Calculated properties

Q: What does r2SCAN give for the sodium–zinc complex (Na_i–Zn_Si) in Si-I (spin magnetic moments of 1 and 0 μB in charge states 0 and -1, respectively) (remark: less sure for a partly filled level; depends on the cell's size; such barriers missed their lab check, and real ones can be far lower)?
A: The nonradiative hole capture barrier in the Marcus approximation, charge state -1 before capture is 0.11 eV.

Q: What does HSE06 give for the vacancy–zirconium complex (V_O–Zr_Ga) in monoclinic Ga2O3 (Ga site with 6 O neighbours at a mean 2.00 Å and O site with 3 Ga neighbours at a mean 1.87 Å, magnetic moment 1 μ_B at q = +2 and 0 μ_B at q = +1, metastable configuration at q = +2) (remark: one charge is never the lowest (negative U); the pair isn't bound at some charges; such barriers missed their lab check, and real ones can be far lower)?
A: The Marcus barrier height for electron trapping at the defect with charge +2 is 0.31 eV.

Task: estimate the r2SCAN result for Ta on Al's site in α-Al2O3 [R-3c] (net spin 3 μB at charge -1 and 2 μB at charge -2) (remark: one vibration describes it poorly; from an extrapolated curve; such barriers missed their lab check, and real ones can be far lower).
Answer: Marcus barrier height for electron trapping at the defect with charge -1 0.57 eV and nonradiative hole capture barrier in the Marcus approximation, charge state -2 before capture 1.91 eV

Q: What does HISS give for Si on Al's site next to a vacancy of N in wurtzite AlN [P63mc] (net spin 0 μB at charge +2 and 1 μB at charge +1) (remark: the pair isn't bound at some charges; such barriers missed their lab check, and real ones can be far lower)?
A: The Marcus barrier height for electron trapping at the defect with charge +2 is 0.92 eV and the nonradiative hole capture barrier in the Marcus approximation, charge state +1 before capture is 1.84 eV.